Simulation summary

1. Al2O9Sr3Zr [No. 164]: DFT-LDA mean density of states in a window of roughly ±0.4 eV centred on EF 0.553 states/eV per atom
2. Al3Cu2 [No. 164], -1% uniaxial strain along [11-20]: HSE06 hybrid DFT (remark: without LO-TO splitting) highest Γ-point phonon frequency 348 cm-1
3. MgSe2Zn [No. 156]: WC theoretical lowest direct bandgap 1.519 eV
4. Bi3AsSe6 [R3m], +2% biaxial strain in the (0001) plane: GFN1-xTB (tight binding) lowest zone-center optical phonon frequency (negative if imaginary) -118.4 cm-1
5. Ca2GeHg2Si [No. 187]: r2SCAN meta-GGA (remark: without LO-TO splitting) highest Γ-point phonon frequency 264 cm-1
6. Co3GeIrSi3 [No. 146]: PET-OMat-S (machine-learned potential) bulk modulus 201 GPa
7. Ag3Si [C2/m]: DFT-LDA mean density of states in a window of roughly ±0.4 eV centred on EF 0.329 states/eV per atom
8. InNaSeTe [No. 24]: HSE06 hybrid DFT theoretical Eg 2.25 eV